Simulation summary

At the DFT-LDA level, Ge3C in P3m1 (+1.6% biaxial (0001) strain at constant perpendicular cell length) shows an average DOS within approximately ±0.2 eV of the Fermi level of 0.188 states/eV per atom.
According to GGA-PBEsol, ordered Nb0.75Ta0.25C in R-3m has an average DOS within approximately ±0.2 eV of the Fermi level of 0.379 states/eV per atom.
At the r²SCAN level, CrB-type CaSi shows an average DOS within approximately ±0.2 eV of the Fermi level of 0.381 states/eV per atom and a mean Fermi speed of 3.928 10⁵ m/s.
At the GGA-PBEsol level, W4Ag in Fmmm shows an average DOS within approximately ±0.2 eV of the Fermi level of 0.547 states/eV per atom.